DFT results

Compound  Symmetry  Case  Functional  Remark  Result
CdHgSTe  P3m1, No. 156  biaxially strained by +1% in the (0001) plane  PBEsol  -  (0001) out-of-plane strain -0.812 %
ordered Zr0.5Hf0.5O2  P21, No. 4  -  PBE  doubtful: it includes the strain energy of another functional's geometry  enthalpy of formation -3.5 eV/atom
Ta5MoC3N3  P3m1, No. 156  +1% strain applied along the [11-20] axis  PBEsol  -  lattice parameter a 2.983 Å; c-axis length 16.36 Å; density 14.12 g cm⁻³; average nearest-neighbour interatomic distance 2.180 Å; shortest Ta–X distance (X in the first shell) 2.171 Å; longest Ta bond length in the first coordination shell 2.246 Å
Ti3AlN  Pm-3m  +0.75% biaxial strain in the (001) plane  HSE03  -  theoretical band gap Eg 0.0 eV